Simulation summary

We ran PET-OMAD-S (machine-learned potential) on a ZrSi2(001) slab [Fddd] (6.7 Å film) and found that its surface formation energy is 1.75 J m-2.

When a KNi2Se2(100) slab [I4/mmm] (7.8 Å film) is calculated with BLYP, the surface formation energy is 0.30 J m-2.